Simulation summary

Compound & Space group & Theory & Volume [Å³ per atom] \\
\hline
Tl2MoSe4 & I-42m & r2SCAN & 34.0 \\